Computed values

Crystal, Symmetry, System, Theory, Ionization potential (IP) [eV]
Cu3TaTe4, P-43m, "(111) surface, ending in Ta over Te, from the bulk band edges", r²SCAN+rVV10, 4.20
gallium(III) selenide (Ga2Se3), I41md, "(101)-oriented surface, outermost layer a half layer of Ga, subsurface 3 Se, from the bulk band edges", r²SCAN+rVV10, 5.48
CuLaCaSe2S, Cmcm, "(130)-oriented surface, outermost layer Cu, subsurface CaS, from the bulk band edges", DFT-HSE06, 4.78
C4H16I4N2O2Pb, P21/c, "(100)-oriented surface, outermost layer OH, subsurface H, H and H, from the bulk band edges", r²SCAN+rVV10, 5.67